gaseous Al(thd)3, thd: 2,2,6,6-tetramethyl-3,5-heptanedionato / PBE0-D3(BJ) / molecular dipole: 0.75 D / E_HOMO: -6.43 eV / calculated HOMO–LUMO gap: 5.25 eV / ZPE correction to the electronic energy: 2233.5 kJ/mol / standard entropy S° at 298 K: 1080 J/(mol K) / strongest IR band position (harmonic): 1576 1/cm
gaseous AlH2(CH2CHCH2) / PBE0-D3(BJ) / μ_D: 1.57 D / E_HOMO: -6.88 eV / calculated HOMO-LUMO gap: 6.02 eV / zero-point correction: 218.9 kJ/mol / standard entropy S° at 298 K: 306 J/(mol K)
gaseous GeH3OCHO / ωB97X-D3(BJ) / permanent electric dipole moment (μ): 1.76 D
gaseous Al(SiH3)F2 / ωB97X-D3(BJ) / permanent electric dipole moment (μ): 1.78 D
gaseous Zr(MeCp)(OtBu)3 / PBE0-D3(BJ) / molecular dipole: 0.37 D / E_HOMO: -6.45 eV / calculated HOMO–LUMO gap: 6.16 eV / ZPE correction to the electronic energy: 1280.6 kJ/mol / standard entropy S° at 298 K: 779 J/(mol K) / strongest IR band position (harmonic): 1226 1/cm
two-atom system of uncharged Te and Bi in free space, μ < 0 if Bi is δ−, lowest-energy electronic solution found / scalar-relativistic r²SCAN / dipole at 0.9 Å internuclear separation: -0.58 D / dipole at 1 Å internuclear separation: -0.26 D / dipole at 1.1 Å internuclear separation: -0.56 D / dipole at 1.2 Å internuclear separation: -0.57 D / dipole at 1.3 Å internuclear separation: -0.54 D / dipole at 1.4 Å internuclear separation: -0.52 D
two-atom system of uncharged V and Y in free space, μ < 0 if Y is δ−, lowest-energy electronic solution found / scalar-relativistic r²SCAN / dipole at 0.6 Å internuclear separation: 2.72 D / dipole at 0.7 Å internuclear separation: 2.53 D / dipole at 0.8 Å internuclear separation: 1.29 D / dipole at 0.9 Å internuclear separation: 0.72 D / dipole at 1 Å internuclear separation: 0.15 D / dipole at 1.1 Å internuclear separation: 0.17 D
gaseous GaCl2(OMe), name: dichloro(methoxo)gallium / ωB97M-V without VV10//ωB97X-D3(BJ) / magnitude of the dipole moment: 1.54 D
gaseous Ru(NH3), name: ammineruthenium / ωB97M-V without VV10//ωB97X-D3(BJ) (remark: a ground state's spin is unsure) / magnitude of the dipole moment: 5.04 D
gaseous WMe4, name: tetramethyltungsten / ωB97M-V without VV10//ωB97X-D3(BJ) / magnitude of the dipole moment: 0.00 D
an isolated pair of neutral Kr and Lu atoms, lowest electronic state found, positive if the Lu end is positive / scalar-relativistic r²SCAN / dipole at 1.4 Å internuclear separation: 0.06 D / dipole at 1.5 Å internuclear separation: -0.10 D / dipole at 1.6 Å internuclear separation: -0.47 D / dipole at 1.8 Å internuclear separation: -1.56 D / dipole at 2 Å internuclear separation: -2.70 D / dipole at 2.2 Å internuclear separation: -3.50 D
two-atom system of uncharged Tc and Au in free space, μ < 0 if Au is δ−, lowest-energy electronic solution found / scalar-relativistic r²SCAN / dipole at 0.9 Å internuclear separation: -3.80 D / dipole at 1 Å internuclear separation: -4.00 D / dipole at 1.1 Å internuclear separation: -4.25 D / dipole at 1.2 Å internuclear separation: -4.60 D / dipole at 1.3 Å internuclear separation: -0.11 D / dipole at 1.4 Å internuclear separation: -0.12 D
gaseous TiCl4 / PBE0-D3(BJ) / molecular dipole: 0.00 D / E_HOMO: -9.63 eV / calculated HOMO–LUMO gap: 5.93 eV / ZPE correction to the electronic energy: 15.2 kJ/mol / standard entropy S° at 298 K: 351 J/(mol K) / strongest IR band position (harmonic): 509 1/cm
an isolated pair of neutral Be and Mo atoms, lowest electronic state found, positive if the Mo end is positive / scalar-relativistic r²SCAN / dipole at 0.8 Å internuclear separation: 3.55 D / dipole at 0.9 Å internuclear separation: 3.61 D / dipole at 1 Å internuclear separation: 3.62 D / dipole at 1.1 Å internuclear separation: 3.62 D / dipole at 1.2 Å internuclear separation: 3.62 D / dipole at 1.3 Å internuclear separation: 1.83 D
gaseous GeMe3(GeH3) / PBE0-D3(BJ) / molecular dipole: 1.25 D / E_HOMO: -7.38 eV / calculated HOMO–LUMO gap: 7.02 eV / ZPE correction to the electronic energy: 349.4 kJ/mol / standard entropy S° at 298 K: 420 J/(mol K) / strongest IR band position (harmonic): 787 1/cm
gaseous GeH3Et / PBE0-D3(BJ) / molecular dipole: 0.87 D / E_HOMO: -8.27 eV / calculated HOMO–LUMO gap: 8.06 eV / ZPE correction to the electronic energy: 232.0 kJ/mol / standard entropy S° at 298 K: 311 J/(mol K) / strongest IR band position (harmonic): 2132 1/cm
two-atom system of uncharged Te and Hf in free space, μ < 0 if Hf is δ−, lowest-energy electronic solution found / scalar-relativistic r²SCAN / dipole at 1.5 Å internuclear separation: -0.05 D / dipole at 1.6 Å internuclear separation: 1.03 D / dipole at 1.8 Å internuclear separation: 2.77 D / dipole at 2 Å internuclear separation: 3.39 D / dipole at 2.2 Å internuclear separation: 3.88 D / dipole at 2.4 Å internuclear separation: 4.49 D
gaseous GaH2(tBu) / PBE0-D3(BJ) / molecular dipole: 0.70 D / E_HOMO: -6.96 eV / calculated HOMO–LUMO gap: 5.54 eV / ZPE correction to the electronic energy: 349.6 kJ/mol / standard entropy S° at 298 K: 378 J/(mol K) / strongest IR band position (harmonic): 1942 1/cm
gaseous MoO(CH3O)(OH)F2 / ωB97X-D3(BJ) / permanent electric dipole moment (μ): 3.56 D
gaseous Sc(dmap)3, dmap: 1-dimethylamino-2-propoxo / PBE0-D3(BJ) / molecular dipole: 2.67 D / E_HOMO: -6.31 eV / calculated HOMO–LUMO gap: 6.02 eV / ZPE correction to the electronic energy: 1361.5 kJ/mol / standard entropy S° at 298 K: 726 J/(mol K) / strongest IR band position (harmonic): 1186 1/cm
two-atom system of uncharged Al and Ge in free space, μ < 0 if Ge is δ−, lowest-energy electronic solution found / scalar-relativistic r²SCAN / dipole at 1.1 Å internuclear separation: -1.01 D / dipole at 1.2 Å internuclear separation: -0.40 D / dipole at 1.3 Å internuclear separation: -0.58 D / dipole at 1.4 Å internuclear separation: -0.78 D / dipole at 1.5 Å internuclear separation: -0.99 D / dipole at 1.6 Å internuclear separation: -1.18 D
gaseous Si(NMe2) / PBE0-D3(BJ) / molecular dipole: 2.33 D / E_HOMO: -4.52 eV / calculated HOMO–LUMO gap: 2.93 eV / ZPE correction to the electronic energy: 216.7 kJ/mol / standard entropy S° at 298 K: 303 J/(mol K) / strongest IR band position (harmonic): 3010 1/cm
gaseous Rh(OAc)2, name: bis(acetato)rhodium / ωB97M-V without VV10//ωB97X-D3(BJ) / magnitude of the dipole moment: 0.01 D
two-atom system of uncharged Tc and Sb in free space, μ < 0 if Sb is δ−, lowest-energy electronic solution found / scalar-relativistic r²SCAN / dipole at 2.4 Å internuclear separation: -2.86 D
gaseous WCl2(NMe2)4 / PBE0-D3(BJ) / molecular dipole: 6.36 D / E_HOMO: -6.03 eV / calculated HOMO–LUMO gap: 3.54 eV / ZPE correction to the electronic energy: 873.9 kJ/mol / standard entropy S° at 298 K: 654 J/(mol K) / strongest IR band position (harmonic): 992 1/cm
gaseous Ge(OEt), name: ethoxogermanium / ωB97M-V without VV10//ωB97X-D3(BJ) / magnitude of the dipole moment: 1.11 D
gaseous Cu(nacnac)(CO), nacnac: N,N'-dimethyl-2,4-pentanediiminato / PBE0-D3(BJ) / molecular dipole: 0.98 D / E_HOMO: -5.34 eV / calculated HOMO–LUMO gap: 4.16 eV / ZPE correction to the electronic energy: 530.8 kJ/mol / standard entropy S° at 298 K: 486 J/(mol K) / strongest IR band position (harmonic): 2155 1/cm
gaseous Ru(C6H6)(tmm), tmm: trimethylenemethane / PBE0-D3(BJ) / μ_D: 2.10 D / E_HOMO: -5.80 eV / calculated HOMO-LUMO gap: 5.52 eV / zero-point correction: 500.6 kJ/mol / standard entropy S° at 298 K: 390 J/(mol K)
gaseous SeMeBr / PBE0-D3(BJ) / molecular dipole: 2.07 D / E_HOMO: -6.48 eV / calculated HOMO–LUMO gap: 4.25 eV / ZPE correction to the electronic energy: 99.9 kJ/mol / standard entropy S° at 298 K: 314 J/(mol K) / strongest IR band position (harmonic): 1466 1/cm
gaseous Mo2(iPr-amd)2(OAc)2, from the crystal with space group P-1, 1 formula unit per primitive cell / rev-vdW-DF2 / net dipole moment: 0.00 D / average Mo–O bond length: 2.113 Å / average Mo–N bond length: 2.134 Å / mean bridged Mo-Mo distance: 2.091 Å
gaseous SeMe(NiPr2) / PBE0-D3(BJ) / molecular dipole: 0.92 D / E_HOMO: -6.11 eV / calculated HOMO–LUMO gap: 5.87 eV / ZPE correction to the electronic energy: 609.1 kJ/mol / standard entropy S° at 298 K: 459 J/(mol K) / strongest IR band position (harmonic): 3136 1/cm
gaseous MoO(OC6H5)(OH)Br2 / ωB97X-D3(BJ) / permanent electric dipole moment (μ): 3.13 D